Computed values

WO(C₆H₆)* dissociation to W(C₆H₆)* + O* at the (110) surface of tungsten by optB88-vdW//rev-vdW-DF2 (remark: this method puts whole depositions too far uphill; an adsorbate's ring lies on the surface, and has nearly left its metal) -> reaction energy (each species adsorbed separately) 0.08 eV
GeTe in R3m, polar rhombohedral structure, in tension along [2-1-13], other stresses relaxed by PBEsol (remark: not checked against measurements; the functionals may not fail in the same way) -> engineering tensile strain at the peak stress 15 %
additional adsorbed I atom on PtSi(011) (setting b < a < c) with Si termination and a precoverage of 6.3 I per nm², 1.58 nm² of surface per periodic cell by r2SCAN+rVV10//rev-vdW-DF2 (remark: the same calculation in rev-vdW-DF2 missed its lab check on clean surfaces; the surface itself rearranges) -> adsorption energy (negative if bound) -1.37 eV, change in adsorption energy from the clean surface (positive if weaker) 1.51 eV
β-Ga₂O₃, defect pair of hydrogen at an interstitial site and titanium at the gallium position, charge +1, spin 1/2, on the Ga site with 6 O at a mean 2.00 Å, about C1 symmetry, nucleus: Ti with 6 O at 1.95 to 2.21 Å, part of the defect and with the most spin by DD-PBE0 on HSE06 geometries (remark: transition-metal guests' couplings missed their lab check; much of the isotropic part may be the PAW potential's error; the orbital term is left out, and may be large) -> isotropic ⁴⁷Ti hyperfine coupling a 44.9 MHz
gaseous Re(O)H, name: hydridooxorhenium by G0W0@ωB97X-D3(BJ)//ωB97X-D3(BJ) (remark: not checked against measurements; a ground state's spin is unsure) -> binding energy of occupied level 1 (counted from the highest, with levels of like energy grouped) 8.1 eV, binding energy of occupied level 2 (counted from the highest, with levels of like energy grouped) 8.9 eV, binding energy of occupied level 3 (counted from the highest, with levels of like energy grouped) 9.1 eV, binding energy of occupied level 4 (counted from the highest, with levels of like energy grouped) 9.9 eV, binding energy of occupied level 5 (counted from the highest, with levels of like energy grouped) 12.2 eV, binding energy of occupied level 6 (counted from the highest, with levels of like energy grouped) 12.8 eV
bare Al(111), band of the C-H stretch of CH bonded to two C and Ru (5 modes per cell) at the reacting site after the step RuCp2 → Ru(C5H5)* + C5H5*, 1.1 nm² cell by PBEsol (remark: such values missed their lab check in r2SCAN+rVV10; the product may have lower forms) -> harmonic wavenumber (intensity-weighted mean) 3154 cm-1
a-GaZnO (Ga:Zn = 1:1), Zn atom (neighbours O at 1.92, 2.00 and 2.06 Å; H at 1.59 Å; nearest metal Ga at 2.83 Å; 1.59 Å from the defect) at an O vacancy holding two H (charge 0; as two H on metals; the missing O was bonded to 2 Ga and 1 Zn; nearest metals Ga at 1.8 Å, Ga at 1.9 Å, Zn at 2.4 Å, Zn at 2.6 Å and Ga at 3.4 Å) by HSE06 on r2SCAN geometries (remark: such values missed their lab check; a learned potential made the glass; includes a lasting rearrangement of the glass) -> quadrupole coupling C_Q of ⁶⁷Zn 22.6 MHz, field-gradient asymmetry η 0.17
AlN in P6₃mc, ordered alloy formed by replacing 1 out of every 8 Al atoms with Sn, wz-Al₇SnN₈, charge-neutral, SG Cm, stretched along [0001] under uniaxial stress conditions by PBEsol (remark: not checked against measurements; may be of another magnetic state; the cell distorts with no load, and only one orientation of that was followed; earlier instabilities weren't tested) -> ideal tensile strength (first peak of the true stress) 29.8 GPa, engineering tensile strain at the peak stress 12.5 %, change in the ideal tensile strength from the pure host's -27.6 %